Simulation summary

With MACE-MPA-0 (machine-learned potential), we obtain for a neutral Ni vacancy (13-fold site) in Ni6In2N in P4/mmm (36-atom cell, from the pure elements) a formation energy of 0.62 eV.

Calculations on Zr(i)^{×} in Zr6MnIn2 in P-62m, No. 189 (27-atom supercell, referenced to the pure elements) with PET-OMat-S (machine-learned potential) yield a formation energy of 3.12 eV.

With r2SCAN+rVV10, we obtain for O(i)^{×} in Cd3HgSe2Te2 in Amm2, No. 38 (32-atom supercell, referenced to the pure elements) a formation energy of -0.29 eV.

Calculations on a neutral Ga vacancy (site 4 of 7) in Ga7AlSe6S2 in P3m1 (48-atom cell, from the pure elements) with r2SCAN+rVV10 yield a formation energy of 3.02 eV.